{"formula": "α-molybdenum diboride", "case": "substitutional Se impurity at the B site, 2.78% Se", "xc": "DFT (PBEsol)", "near-Fermi-level density of states (DOS, window half-width ≈ 0.4 eV) [states/eV per atom]": 0.425}
{"formula": "stibnite Sb2S3", "sg": "Pnma", "case": "Au substituting for Sb (5-fold site), 1 in 16", "xc": "r2SCAN+rVV10", "substitution energy E_sub [eV]": 1.9}
{"formula": "Ba2SrPd4Sn3", "sg": "P-4m2", "case": "neutral Sn vacancy (5-fold site), 30-atom cell, from the pure elements", "xc": "MACE-MPA-0 (machine-learned potential)", "energy of formation [eV]": 2.3}
{"formula": "CsAuSe₂S", "sg": "C2/c", "case": "neutral vacancy on the S sublattice, 30-atom cell", "xc": "HSEsol", "theoretical maximum bandgap in the neighbourhood of the Fermi energy [eV]": 1.959, "theoretical E_gap (HOMO-LUMO) [eV]": 1.959}
{"formula": "MnFeNiGa", "sg": "F-43m", "xc": "DFT (PBEsol)", "near-Fermi-level density of states (DOS, window half-width ≈ 0.4 eV) [states/eV per atom]": 0.738, "near-E_F spin polarization [%]": 54.57, "max. atomic spin moment m_s [Bohr magnetons]": 2.722}
{"formula": "TiNiP (001)", "sg": "Pnma", "case": "6.9 Å film", "xc": "HSE06 hybrid DFT", "remark": "doubtful: the cells may be in different spin or electronic states, so their differences needn't come from the stated change", "near-Fermi-level density of states (DOS, window half-width ≈ 0.2 eV) [states/eV per atom]": 0.273}
{"formula": "MgZn₄Se₄Te", "sg": "Imm2", "xc": "DFT (PBEsol)", "V/N [Å³ per atom]": 24}
{"formula": "MoIr₂Co", "sg": "I4/mmm", "xc": "SevenNet-0 (machine-learned potential)", "remark": "without LO-TO splitting", "maximum zone-center phonon frequency (no LO-TO splitting) [cm^-1]": 149}
{"formula": "Sn₅Ge₄Si₃", "sg": "P3m1", "case": "substitutional Mn impurity at the Si site (next to 3 Ge and 1 Sn), 1 in 9", "xc": "r2SCAN meta-GGA", "unit-cell edge length a [Å]": 4.227, "length of lattice vector c [Å]": 20.96, "average distance from the dopant site to its 4 nearest neighbors [Å]": 2.617, "per-atom volume change ΔV/V_0 [%]": 0.148}
{"formula": "PtHg", "sg": "P4/mmm", "case": "(110) surface, 16.8 Å film", "xc": "HSE06 hybrid DFT", "remark": "doubtful: it includes the strain energy of another functional's geometry", "surface energy σ [J/m2]": 1.0}
{"formula": "SrIr", "sg": "Pnma", "xc": "PET-OMat-S (machine-learned potential)", "Θ_D (elastic) [K]": 178.5}
{"formula": "LaIrZn", "sg": "Pnma", "case": "(100) surface, 10.6 Å film", "xc": "r2SCAN+SOC", "near-Fermi-level density of states (DOS, window half-width ≈ 0.2 eV) [states/eV per atom]": 0.551}